MACE-MPA-0 (machine-learned potential) gives TiNbAl6 [C2/m, #12] (+2% (100) biaxial strain) a volume of 16.0 Å³/atom.

MACE-MPA-0 (machine-learned potential) gives RuTaO4 [Cmmm, #65] a bulk modulus of 200 GPa.

revPBE+D3(BJ) gives PbSnBi2 [R3m, #160] a volume of 31.8 Å³/atom.

PBE+D3(BJ) gives WMoSe3Te [P3m1, #156] (uniaxial [0001] strain of -2.4%) a calculated smallest direct gap of 1.269 eV.